Relaxed structures from a DFT study of adsorbed atomic Cl on the (111) surface of Rh (Fm-3m); unreconstructed, with the B step (close-packed, with a triangular microfacet), on the vicinal (332) surface with terraces 12.3 Å wide, one Cl per 8.0 Å of step

They can include metastable forms, forms that only their symmetry keeps from distorting, and reference structures, such as a clean host or a free molecule. Many lattices were held, and may come from another functional.

A slab (1 Cl and 81 Rh atoms), relaxed in PBEsol with the first 39 atoms held:
82
Lattice="8.0059 0 0 0 12.5169 0 0 0 24.5" pbc="T T F"
Rh 1.334 7.965 5.52
Rh 4.003 7.965 5.52
Rh 6.672 7.965 5.52
Rh 0 10.241 5.922
Rh 2.669 10.241 5.922
Rh 5.337 10.241 5.922
Rh 1.334 0 6.325
Rh 4.003 0 6.325
Rh 6.672 0 6.325
Rh 0 2.276 6.727
Rh 2.669 2.276 6.727
Rh 5.337 2.276 6.727
Rh 1.334 4.552 7.129
Rh 4.003 4.552 7.129
Rh 6.672 4.552 7.129
Rh 0 6.827 7.532
Rh 2.669 6.827 7.532
Rh 5.337 6.827 7.532
Rh 1.334 9.103 7.934
Rh 4.003 9.103 7.934
Rh 6.672 9.103 7.934
Rh 0 11.379 8.336
Rh 2.669 11.379 8.336
Rh 5.337 11.379 8.336
Rh 1.334 1.138 8.738
Rh 4.003 1.138 8.738
Rh 6.672 1.138 8.738
Rh 0 3.414 9.141
Rh 2.669 3.414 9.141
Rh 5.337 3.414 9.141
Rh 1.334 5.69 9.543
Rh 4.003 5.69 9.543
Rh 6.672 5.69 9.543
Rh 0 7.965 9.945
Rh 2.669 7.965 9.945
Rh 5.337 7.965 9.945
Rh 1.334 10.241 10.348
Rh 4.003 10.241 10.348
Rh 6.672 10.241 10.348
Rh 2.674 12.513 10.737
Rh 5.337 12.514 10.726
Rh 8.001 12.513 10.737
Rh 1.334 2.268 11.146
Rh 4.005 2.271 11.145
Rh 6.669 2.271 11.145
Rh 0 4.526 11.548
Rh 2.669 4.526 11.548
Rh 5.337 4.526 11.549
Rh 1.334 6.792 11.953
Rh 4.004 6.788 11.954
Rh 6.671 6.788 11.954
Rh 5.337 9.082 12.338
Rh 0 9.09 12.355
Rh 2.669 9.09 12.355
Rh 1.334 11.365 12.732
Rh 3.994 11.353 12.757
Rh 6.681 11.353 12.757
Rh 0.012 1.107 13.134
Rh 2.656 1.107 13.134
Rh 5.337 1.107 13.118
Rh 1.334 3.402 13.533
Rh 4.002 3.403 13.535
Rh 6.672 3.403 13.535
Rh 2.671 5.712 14.002
Rh 5.337 5.716 14.007
Rh 8.003 5.712 14.002
Rh 1.334 7.941 14.307
Rh 4.009 7.958 14.32
Rh 6.666 7.958 14.32
Rh 5.337 10.229 14.704
Rh 2.697 10.216 14.763
Rh 7.978 10.216 14.763
Rh 4.03 0.026 15.102
Rh 6.645 0.026 15.102
Rh 1.334 0.018 15.167
Rh 2.672 2.261 15.5
Rh 5.337 2.257 15.498
Rh 8.002 2.261 15.5
Rh 1.334 4.468 15.857
Rh 4.001 4.466 15.858
Rh 6.673 4.466 15.858
Cl 1.334 10.673 16.677

A slab (1 Cl and 81 Rh atoms), relaxed in PBEsol with the first 39 atoms held:
82
Lattice="8.0059 0 0 0 12.5169 0 0 0 24.5" pbc="T T F"
Rh 1.334 7.965 5.52
Rh 4.003 7.965 5.52
Rh 6.672 7.965 5.52
Rh 0 10.241 5.922
Rh 2.669 10.241 5.922
Rh 5.337 10.241 5.922
Rh 1.334 0 6.325
Rh 4.003 0 6.325
Rh 6.672 0 6.325
Rh 0 2.276 6.727
Rh 2.669 2.276 6.727
Rh 5.337 2.276 6.727
Rh 1.334 4.552 7.129
Rh 4.003 4.552 7.129
Rh 6.672 4.552 7.129
Rh 0 6.827 7.532
Rh 2.669 6.827 7.532
Rh 5.337 6.827 7.532
Rh 1.334 9.103 7.934
Rh 4.003 9.103 7.934
Rh 6.672 9.103 7.934
Rh 0 11.379 8.336
Rh 2.669 11.379 8.336
Rh 5.337 11.379 8.336
Rh 1.334 1.138 8.738
Rh 4.003 1.138 8.738
Rh 6.672 1.138 8.738
Rh 0 3.414 9.141
Rh 2.669 3.414 9.141
Rh 5.337 3.414 9.141
Rh 1.334 5.69 9.543
Rh 4.003 5.69 9.543
Rh 6.672 5.69 9.543
Rh 0 7.965 9.945
Rh 2.669 7.965 9.945
Rh 5.337 7.965 9.945
Rh 1.334 10.241 10.348
Rh 4.003 10.241 10.348
Rh 6.672 10.241 10.348
Rh 0 12.511 10.734
Rh 2.671 12.513 10.741
Rh 5.334 12.513 10.741
Rh 4.003 2.283 11.131
Rh 1.339 2.267 11.151
Rh 6.667 2.267 11.151
Rh 0 4.527 11.55
Rh 2.667 4.525 11.551
Rh 5.339 4.525 11.551
Rh 4.003 6.783 11.949
Rh 1.333 6.791 11.952
Rh 6.673 6.791 11.952
Rh 2.668 9.081 12.341
Rh 5.338 9.081 12.341
Rh 0 9.095 12.374
Rh 1.333 11.361 12.747
Rh 4.003 11.359 12.748
Rh 6.673 11.361 12.747
Rh 0 1.109 13.125
Rh 2.657 1.098 13.15
Rh 5.349 1.098 13.15
Rh 1.334 3.399 13.537
Rh 4.003 3.397 13.531
Rh 6.672 3.399 13.537
Rh 0 5.714 13.999
Rh 2.67 5.715 14
Rh 5.336 5.715 14
Rh 1.341 7.955 14.321
Rh 4.003 7.955 14.321
Rh 6.664 7.955 14.321
Rh 0 10.185 14.74
Rh 2.693 10.21 14.705
Rh 5.312 10.21 14.705
Rh 4.003 0.006 15.111
Rh 1.373 0.017 15.152
Rh 6.632 0.017 15.152
Rh 0 2.286 15.506
Rh 2.675 2.262 15.503
Rh 5.331 2.262 15.503
Rh 1.338 4.477 15.856
Rh 4.003 4.469 15.858
Rh 6.668 4.477 15.856
Cl 0 11.461 16.785

A slab (1 Cl and 81 Rh atoms), relaxed in PBEsol with the first 39 atoms held:
82
Lattice="8.0059 0 0 0 12.5169 0 0 0 24.5" pbc="T T F"
Rh 1.334 7.965 5.52
Rh 4.003 7.965 5.52
Rh 6.672 7.965 5.52
Rh 0 10.241 5.922
Rh 2.669 10.241 5.922
Rh 5.337 10.241 5.922
Rh 1.334 0 6.325
Rh 4.003 0 6.325
Rh 6.672 0 6.325
Rh 0 2.276 6.727
Rh 2.669 2.276 6.727
Rh 5.337 2.276 6.727
Rh 1.334 4.552 7.129
Rh 4.003 4.552 7.129
Rh 6.672 4.552 7.129
Rh 0 6.827 7.532
Rh 2.669 6.827 7.532
Rh 5.337 6.827 7.532
Rh 1.334 9.103 7.934
Rh 4.003 9.103 7.934
Rh 6.672 9.103 7.934
Rh 0 11.379 8.336
Rh 2.669 11.379 8.336
Rh 5.337 11.379 8.336
Rh 1.334 1.138 8.738
Rh 4.003 1.138 8.738
Rh 6.672 1.138 8.738
Rh 0 3.414 9.141
Rh 2.669 3.414 9.141
Rh 5.337 3.414 9.141
Rh 1.334 5.69 9.543
Rh 4.003 5.69 9.543
Rh 6.672 5.69 9.543
Rh 0 7.965 9.945
Rh 2.669 7.965 9.945
Rh 5.337 7.965 9.945
Rh 1.334 10.241 10.348
Rh 4.003 10.241 10.348
Rh 6.672 10.241 10.348
Rh 2.67 12.508 10.732
Rh 5.337 12.509 10.734
Rh 8.004 12.508 10.732
Rh 1.334 2.262 11.145
Rh 4.003 2.266 11.149
Rh 6.671 2.266 11.149
Rh 5.337 4.53 11.546
Rh 2.674 4.528 11.555
Rh 8 4.528 11.555
Rh 1.334 6.788 11.953
Rh 4.005 6.792 11.952
Rh 6.669 6.792 11.952
Rh 0 9.08 12.341
Rh 2.669 9.08 12.341
Rh 5.337 9.08 12.342
Rh 1.334 11.364 12.745
Rh 4.003 11.361 12.748
Rh 6.672 11.361 12.748
Rh 0.001 1.12 13.147
Rh 2.668 1.12 13.147
Rh 5.337 1.109 13.123
Rh 1.334 3.407 13.525
Rh 3.996 3.387 13.545
Rh 6.679 3.387 13.545
Rh 0.01 5.713 14.01
Rh 2.659 5.713 14.01
Rh 5.337 5.715 13.987
Rh 1.334 7.968 14.326
Rh 4.002 7.965 14.325
Rh 6.672 7.965 14.325
Rh 2.67 10.224 14.71
Rh 5.337 10.225 14.712
Rh 8.004 10.224 14.71
Rh 1.334 12.481 15.097
Rh 4.008 12.504 15.108
Rh 6.666 12.504 15.108
Rh 5.337 2.241 15.5
Rh 2.689 2.221 15.551
Rh 7.986 2.221 15.551
Rh 4.035 4.485 15.839
Rh 6.64 4.485 15.839
Rh 1.334 4.513 15.878
Cl 1.334 2.762 17.489

A slab (1 Cl and 81 Rh atoms), relaxed in PBEsol with the first 39 atoms held:
82
Lattice="8.0059 0 0 0 12.5169 0 0 0 24.5" pbc="T T F"
Rh 1.334 7.965 5.52
Rh 4.003 7.965 5.52
Rh 6.672 7.965 5.52
Rh 0 10.241 5.922
Rh 2.669 10.241 5.922
Rh 5.337 10.241 5.922
Rh 1.334 0 6.325
Rh 4.003 0 6.325
Rh 6.672 0 6.325
Rh 0 2.276 6.727
Rh 2.669 2.276 6.727
Rh 5.337 2.276 6.727
Rh 1.334 4.552 7.129
Rh 4.003 4.552 7.129
Rh 6.672 4.552 7.129
Rh 0 6.827 7.532
Rh 2.669 6.827 7.532
Rh 5.337 6.827 7.532
Rh 1.334 9.103 7.934
Rh 4.003 9.103 7.934
Rh 6.672 9.103 7.934
Rh 0 11.379 8.336
Rh 2.669 11.379 8.336
Rh 5.337 11.379 8.336
Rh 1.334 1.138 8.738
Rh 4.003 1.138 8.738
Rh 6.672 1.138 8.738
Rh 0 3.414 9.141
Rh 2.669 3.414 9.141
Rh 5.337 3.414 9.141
Rh 1.334 5.69 9.543
Rh 4.003 5.69 9.543
Rh 6.672 5.69 9.543
Rh 0 7.965 9.945
Rh 2.669 7.965 9.945
Rh 5.337 7.965 9.945
Rh 1.334 10.241 10.348
Rh 4.003 10.241 10.348
Rh 6.672 10.241 10.348
Rh 2.67 12.506 10.736
Rh 5.337 12.505 10.737
Rh 8.005 12.506 10.736
Rh 1.334 2.258 11.133
Rh 4.004 2.263 11.142
Rh 6.671 2.263 11.142
Rh 0 4.519 11.538
Rh 2.668 4.519 11.538
Rh 5.337 4.525 11.546
Rh 4.001 6.79 11.947
Rh 6.673 6.79 11.947
Rh 1.334 6.792 11.958
Rh 5.337 9.08 12.341
Rh 0.014 9.073 12.365
Rh 2.655 9.073 12.365
Rh 3.997 11.356 12.749
Rh 6.677 11.356 12.749
Rh 1.334 11.366 12.752
Rh 0.001 1.116 13.131
Rh 2.668 1.116 13.131
Rh 5.337 1.107 13.125
Rh 1.334 3.407 13.532
Rh 4.002 3.394 13.531
Rh 6.672 3.394 13.531
Rh 2.688 5.69 13.949
Rh 7.987 5.69 13.949
Rh 5.337 5.722 13.996
Rh 4.018 7.973 14.32
Rh 6.657 7.973 14.32
Rh 1.334 7.927 14.441
Rh 0.003 10.239 14.717
Rh 2.666 10.239 14.717
Rh 5.337 10.243 14.713
Rh 1.334 0.012 15.117
Rh 4.005 0.002 15.112
Rh 6.67 0.002 15.112
Rh 5.337 2.244 15.5
Rh 0.014 2.276 15.502
Rh 2.654 2.276 15.502
Rh 4.023 4.458 15.85
Rh 6.652 4.458 15.85
Rh 1.334 4.563 15.887
Cl 1.334 6.817 16.562

A slab (1 Cl and 81 Rh atoms), relaxed in PBEsol with the first 39 atoms held:
82
Lattice="8.0059 0 0 0 12.5169 0 0 0 24.5" pbc="T T F"
Rh 1.334 7.965 5.52
Rh 4.003 7.965 5.52
Rh 6.672 7.965 5.52
Rh 0 10.241 5.922
Rh 2.669 10.241 5.922
Rh 5.337 10.241 5.922
Rh 1.334 0 6.325
Rh 4.003 0 6.325
Rh 6.672 0 6.325
Rh 0 2.276 6.727
Rh 2.669 2.276 6.727
Rh 5.337 2.276 6.727
Rh 1.334 4.552 7.129
Rh 4.003 4.552 7.129
Rh 6.672 4.552 7.129
Rh 0 6.827 7.532
Rh 2.669 6.827 7.532
Rh 5.337 6.827 7.532
Rh 1.334 9.103 7.934
Rh 4.003 9.103 7.934
Rh 6.672 9.103 7.934
Rh 0 11.379 8.336
Rh 2.669 11.379 8.336
Rh 5.337 11.379 8.336
Rh 1.334 1.138 8.738
Rh 4.003 1.138 8.738
Rh 6.672 1.138 8.738
Rh 0 3.414 9.141
Rh 2.669 3.414 9.141
Rh 5.337 3.414 9.141
Rh 1.334 5.69 9.543
Rh 4.003 5.69 9.543
Rh 6.672 5.69 9.543
Rh 0 7.965 9.945
Rh 2.669 7.965 9.945
Rh 5.337 7.965 9.945
Rh 1.334 10.241 10.348
Rh 4.003 10.241 10.348
Rh 6.672 10.241 10.348
Rh 0 12.506 10.728
Rh 2.668 12.51 10.733
Rh 5.338 12.51 10.733
Rh 1.334 2.265 11.144
Rh 4.003 2.266 11.143
Rh 6.672 2.265 11.144
Rh 0 4.527 11.553
Rh 2.671 4.53 11.554
Rh 5.335 4.53 11.554
Rh 4.003 6.798 11.937
Rh 1.337 6.789 11.958
Rh 6.669 6.789 11.958
Rh 0 9.082 12.344
Rh 2.668 9.08 12.342
Rh 5.338 9.08 12.342
Rh 1.333 11.364 12.744
Rh 4.003 11.359 12.742
Rh 6.673 11.364 12.744
Rh 2.669 1.111 13.124
Rh 5.337 1.111 13.124
Rh 0 1.126 13.157
Rh 1.334 3.405 13.542
Rh 4.003 3.4 13.53
Rh 6.672 3.405 13.542
Rh 0 5.716 13.997
Rh 2.661 5.708 14.016
Rh 5.345 5.708 14.016
Rh 1.335 7.969 14.327
Rh 4.003 7.957 14.323
Rh 6.671 7.969 14.327
Rh 0 10.227 14.71
Rh 2.668 10.224 14.71
Rh 5.338 10.224 14.71
Rh 1.34 12.503 15.105
Rh 4.003 12.501 15.105
Rh 6.666 12.503 15.105
Rh 0 2.208 15.534
Rh 2.689 2.22 15.494
Rh 5.317 2.22 15.494
Rh 4.003 4.454 15.848
Rh 1.39 4.496 15.885
Rh 6.616 4.496 15.885
Cl 0 3.567 17.572

A slab (1 Cl and 81 Rh atoms), relaxed in PBEsol with the first 39 atoms held:
82
Lattice="8.0059 0 0 0 12.5169 0 0 0 24.5" pbc="T T F"
Rh 1.334 7.965 5.52
Rh 4.003 7.965 5.52
Rh 6.672 7.965 5.52
Rh 0 10.241 5.922
Rh 2.669 10.241 5.922
Rh 5.337 10.241 5.922
Rh 1.334 0 6.325
Rh 4.003 0 6.325
Rh 6.672 0 6.325
Rh 0 2.276 6.727
Rh 2.669 2.276 6.727
Rh 5.337 2.276 6.727
Rh 1.334 4.552 7.129
Rh 4.003 4.552 7.129
Rh 6.672 4.552 7.129
Rh 0 6.827 7.532
Rh 2.669 6.827 7.532
Rh 5.337 6.827 7.532
Rh 1.334 9.103 7.934
Rh 4.003 9.103 7.934
Rh 6.672 9.103 7.934
Rh 0 11.379 8.336
Rh 2.669 11.379 8.336
Rh 5.337 11.379 8.336
Rh 1.334 1.138 8.738
Rh 4.003 1.138 8.738
Rh 6.672 1.138 8.738
Rh 0 3.414 9.141
Rh 2.669 3.414 9.141
Rh 5.337 3.414 9.141
Rh 1.334 5.69 9.543
Rh 4.003 5.69 9.543
Rh 6.672 5.69 9.543
Rh 0 7.965 9.945
Rh 2.669 7.965 9.945
Rh 5.337 7.965 9.945
Rh 1.334 10.241 10.348
Rh 4.003 10.241 10.348
Rh 6.672 10.241 10.348
Rh 0 12.508 10.733
Rh 2.669 12.506 10.736
Rh 5.337 12.508 10.733
Rh 1.333 2.26 11.13
Rh 4.004 2.26 11.13
Rh 6.672 2.269 11.144
Rh 2.669 4.515 11.549
Rh 0.001 4.526 11.555
Rh 5.337 4.526 11.555
Rh 1.334 6.787 11.957
Rh 4.003 6.787 11.957
Rh 6.672 6.787 11.965
Rh 0 9.084 12.344
Rh 2.669 9.083 12.342
Rh 5.337 9.084 12.344
Rh 1.335 11.366 12.747
Rh 4.002 11.366 12.747
Rh 6.672 11.365 12.745
Rh 0.001 1.117 13.125
Rh 2.669 1.127 13.124
Rh 5.336 1.117 13.125
Rh 6.672 3.402 13.535
Rh 1.335 3.412 13.553
Rh 4.002 3.412 13.553
Rh 0.008 5.716 14.013
Rh 2.669 5.711 13.983
Rh 5.329 5.716 14.013
Rh 1.334 7.974 14.323
Rh 4.004 7.974 14.323
Rh 6.672 7.977 14.331
Rh 0 10.237 14.713
Rh 2.669 10.232 14.711
Rh 5.337 10.237 14.713
Rh 1.332 0.004 15.107
Rh 4.005 0.004 15.107
Rh 6.672 0.01 15.107
Rh 0.006 2.245 15.501
Rh 2.669 2.236 15.491
Rh 5.331 2.245 15.501
Rh 1.298 4.484 15.922
Rh 4.039 4.484 15.922
Rh 6.672 4.454 15.854
Cl 2.669 5.134 17.665

A slab (1 Cl and 81 Rh atoms), relaxed in PBEsol with the first 39 atoms held:
82
Lattice="8.0059 0 0 0 12.5169 0 0 0 24.5" pbc="T T F"
Rh 1.334 7.965 5.52
Rh 4.003 7.965 5.52
Rh 6.672 7.965 5.52
Rh 0 10.241 5.922
Rh 2.669 10.241 5.922
Rh 5.337 10.241 5.922
Rh 1.334 0 6.325
Rh 4.003 0 6.325
Rh 6.672 0 6.325
Rh 0 2.276 6.727
Rh 2.669 2.276 6.727
Rh 5.337 2.276 6.727
Rh 1.334 4.552 7.129
Rh 4.003 4.552 7.129
Rh 6.672 4.552 7.129
Rh 0 6.827 7.532
Rh 2.669 6.827 7.532
Rh 5.337 6.827 7.532
Rh 1.334 9.103 7.934
Rh 4.003 9.103 7.934
Rh 6.672 9.103 7.934
Rh 0 11.379 8.336
Rh 2.669 11.379 8.336
Rh 5.337 11.379 8.336
Rh 1.334 1.138 8.738
Rh 4.003 1.138 8.738
Rh 6.672 1.138 8.738
Rh 0 3.414 9.141
Rh 2.669 3.414 9.141
Rh 5.337 3.414 9.141
Rh 1.334 5.69 9.543
Rh 4.003 5.69 9.543
Rh 6.672 5.69 9.543
Rh 0 7.965 9.945
Rh 2.669 7.965 9.945
Rh 5.337 7.965 9.945
Rh 1.334 10.241 10.348
Rh 4.003 10.241 10.348
Rh 6.672 10.241 10.348
Rh 2.67 12.505 10.735
Rh 5.337 12.508 10.735
Rh 8.004 12.505 10.735
Rh 1.334 2.248 11.112
Rh 4.002 2.266 11.143
Rh 6.672 2.266 11.143
Rh 0.003 4.519 11.551
Rh 2.665 4.519 11.551
Rh 5.337 4.526 11.553
Rh 1.334 6.788 11.958
Rh 4.001 6.784 11.965
Rh 6.674 6.784 11.965
Rh 2.67 9.084 12.345
Rh 5.337 9.081 12.344
Rh 8.005 9.084 12.345
Rh 4.003 11.366 12.749
Rh 6.672 11.366 12.749
Rh 1.334 11.367 12.75
Rh 0.003 1.123 13.124
Rh 2.666 1.123 13.124
Rh 5.337 1.117 13.125
Rh 1.334 3.411 13.546
Rh 4.002 3.408 13.542
Rh 6.672 3.408 13.542
Rh 0.006 5.707 14.011
Rh 2.662 5.707 14.011
Rh 5.337 5.718 14.015
Rh 1.334 7.975 14.324
Rh 4.005 7.974 14.329
Rh 6.67 7.974 14.329
Rh 0.001 10.235 14.714
Rh 2.668 10.235 14.714
Rh 5.337 10.239 14.714
Rh 1.334 0.004 15.109
Rh 4.004 0.011 15.111
Rh 6.671 0.011 15.111
Rh 5.337 2.246 15.5
Rh 0.009 2.251 15.495
Rh 2.66 2.251 15.495
Rh 1.334 4.481 15.917
Rh 4.02 4.459 15.873
Rh 6.654 4.459 15.873
Cl 1.334 5.273 17.988

A slab (1 Cl and 81 Rh atoms), relaxed in PBEsol with the first 39 atoms held:
82
Lattice="8.0059 0 0 0 12.5169 0 0 0 24.5" pbc="T T F"
Rh 1.334 7.965 5.52
Rh 4.003 7.965 5.52
Rh 6.672 7.965 5.52
Rh 0 10.241 5.922
Rh 2.669 10.241 5.922
Rh 5.337 10.241 5.922
Rh 1.334 0 6.325
Rh 4.003 0 6.325
Rh 6.672 0 6.325
Rh 0 2.276 6.727
Rh 2.669 2.276 6.727
Rh 5.337 2.276 6.727
Rh 1.334 4.552 7.129
Rh 4.003 4.552 7.129
Rh 6.672 4.552 7.129
Rh 0 6.827 7.532
Rh 2.669 6.827 7.532
Rh 5.337 6.827 7.532
Rh 1.334 9.103 7.934
Rh 4.003 9.103 7.934
Rh 6.672 9.103 7.934
Rh 0 11.379 8.336
Rh 2.669 11.379 8.336
Rh 5.337 11.379 8.336
Rh 1.334 1.138 8.738
Rh 4.003 1.138 8.738
Rh 6.672 1.138 8.738
Rh 0 3.414 9.141
Rh 2.669 3.414 9.141
Rh 5.337 3.414 9.141
Rh 1.334 5.69 9.543
Rh 4.003 5.69 9.543
Rh 6.672 5.69 9.543
Rh 0 7.965 9.945
Rh 2.669 7.965 9.945
Rh 5.337 7.965 9.945
Rh 1.334 10.241 10.348
Rh 4.003 10.241 10.348
Rh 6.672 10.241 10.348
Rh 0 12.507 10.735
Rh 2.669 12.509 10.734
Rh 5.337 12.509 10.734
Rh 1.335 2.261 11.129
Rh 4.003 2.268 11.144
Rh 6.671 2.261 11.129
Rh 0 4.518 11.548
Rh 2.667 4.527 11.555
Rh 5.339 4.527 11.555
Rh 1.336 6.79 11.958
Rh 4.003 6.788 11.965
Rh 6.67 6.79 11.958
Rh 0 9.087 12.342
Rh 2.67 9.086 12.345
Rh 5.336 9.086 12.345
Rh 1.335 11.369 12.747
Rh 4.003 11.369 12.747
Rh 6.671 11.369 12.747
Rh 0 1.129 13.123
Rh 2.668 1.123 13.126
Rh 5.338 1.123 13.126
Rh 4.003 3.407 13.535
Rh 1.332 3.416 13.553
Rh 6.674 3.416 13.553
Rh 0 5.716 13.984
Rh 2.659 5.718 14.013
Rh 5.347 5.718 14.013
Rh 1.336 7.98 14.324
Rh 4.003 7.978 14.332
Rh 6.67 7.98 14.324
Rh 0 10.238 14.711
Rh 2.667 10.24 14.713
Rh 5.339 10.24 14.713
Rh 1.338 0.008 15.107
Rh 4.003 0.014 15.109
Rh 6.668 0.008 15.107
Rh 0 2.237 15.489
Rh 2.66 2.248 15.502
Rh 5.345 2.248 15.502
Rh 1.371 4.489 15.922
Rh 4.003 4.457 15.854
Rh 6.635 4.489 15.922
Cl 0 5.075 17.688

A slab (1 Cl and 81 Rh atoms), relaxed in PBEsol with the first 39 atoms held:
82
Lattice="8.0059 0 0 0 12.5169 0 0 0 24.5" pbc="T T F"
Rh 1.334 7.965 5.52
Rh 4.003 7.965 5.52
Rh 6.672 7.965 5.52
Rh 0 10.241 5.922
Rh 2.669 10.241 5.922
Rh 5.337 10.241 5.922
Rh 1.334 0 6.325
Rh 4.003 0 6.325
Rh 6.672 0 6.325
Rh 0 2.276 6.727
Rh 2.669 2.276 6.727
Rh 5.337 2.276 6.727
Rh 1.334 4.552 7.129
Rh 4.003 4.552 7.129
Rh 6.672 4.552 7.129
Rh 0 6.827 7.532
Rh 2.669 6.827 7.532
Rh 5.337 6.827 7.532
Rh 1.334 9.103 7.934
Rh 4.003 9.103 7.934
Rh 6.672 9.103 7.934
Rh 0 11.379 8.336
Rh 2.669 11.379 8.336
Rh 5.337 11.379 8.336
Rh 1.334 1.138 8.738
Rh 4.003 1.138 8.738
Rh 6.672 1.138 8.738
Rh 0 3.414 9.141
Rh 2.669 3.414 9.141
Rh 5.337 3.414 9.141
Rh 1.334 5.69 9.543
Rh 4.003 5.69 9.543
Rh 6.672 5.69 9.543
Rh 0 7.965 9.945
Rh 2.669 7.965 9.945
Rh 5.337 7.965 9.945
Rh 1.334 10.241 10.348
Rh 4.003 10.241 10.348
Rh 6.672 10.241 10.348
Rh 5.337 0.008 10.717
Rh 2.674 12.51 10.736
Rh 8.001 12.51 10.736
Rh 1.334 2.27 11.143
Rh 4.004 2.27 11.146
Rh 6.671 2.27 11.146
Rh 0.003 4.532 11.548
Rh 2.666 4.532 11.548
Rh 5.337 4.529 11.546
Rh 1.334 6.809 11.984
Rh 4.002 6.791 11.956
Rh 6.673 6.791 11.956
Rh 0.001 9.087 12.342
Rh 2.667 9.087 12.342
Rh 5.337 9.085 12.341
Rh 1.334 11.367 12.744
Rh 3.991 11.352 12.769
Rh 6.683 11.352 12.769
Rh 0.001 1.115 13.123
Rh 2.668 1.115 13.123
Rh 5.337 1.109 13.119
Rh 1.334 3.403 13.533
Rh 4.004 3.406 13.535
Rh 6.67 3.406 13.535
Rh 2.674 5.71 14.005
Rh 5.337 5.709 14.003
Rh 8 5.71 14.005
Rh 1.334 7.931 14.35
Rh 4.028 7.958 14.321
Rh 6.646 7.958 14.321
Rh 5.337 10.24 14.709
Rh 2.71 10.261 14.757
Rh 7.965 10.261 14.757
Rh 1.334 0.048 15.11
Rh 4.008 0.024 15.109
Rh 6.666 0.024 15.109
Rh 2.672 2.258 15.501
Rh 5.337 2.253 15.5
Rh 8.002 2.258 15.501
Rh 1.334 4.465 15.858
Rh 4.002 4.466 15.86
Rh 6.673 4.466 15.86
Cl 1.334 9.214 16.392
